{"compound": "Au₂SnSTe₂", "space_group": "P3m1", "method": "PBEsol", "cell volume per atom [Å³/atom]": 23.0}